| crystal | space group | functional | calculated E_gap [eV] |
|---|---|---|---|
| P₃SSr₆ | #14 | HSE06 | 0.00 |
| MgPuS₂ | #164 | HSE06 | 0.00 |
| BaAg2SeS | I4cm | HSE06 | 1.69 |
| Cs2Ce2Se5 | Cmce | HSE06 | 1.15 |
| Ag3TaS4 | Pmn21 | r2SCAN | 1.79 |
| KP₃Si₂ | #15 | HSE06 | 1.68 |
| C₃Ca₃N₃Rh | #176 | HSE06 | 1.29 |
| Ca₃Hf₂N₆Zr | #12 | HSE06 | 1.43 |
| AsCuMg | #62 | HSE06 | 0.44 |
| GaLaRh₂Si | #129 | r2SCAN | 0.00 |
| MoNi₄Pd₃ | #139 | r2SCAN | 0.00 |
| GaIrO₅Sr | #15 | HSE06 | 1.52 |
| Ba₃Bi₂MnO₉ | #164 | HSE06 | 0.00 |
| Sr2Co3RuGe4 | P-4m2 | r2SCAN | 0.00 |
| Al₄O₇Zn | #15 | GW (G₀W₀@r2SCAN) | 7.24 |
| BrCGd₂N₃ | #65 | HSE06 | 2.76 |
| Ca2(PO4)Cl | Pbcm | HSE06 | 7.01 |
| LiGdPdSn | F-43m | HSE06 | 0.45 |
| PbFCl-type europium fluorobromide | #129 | HSE06 | 3.28 |
| Po₃RaSr₂ | #164 | HSE06 | 2.17 |
| Br₆LaNaPb | #163 | HSE06 | 4.22 |
| scandium diiodide | #186 | HSE06 | 0.62 |
| Br₄CsKMg | #11 | HSE06 | 5.40 |
| O₂₄P₆V₅W | #1 | r2SCAN+U | 0.86 |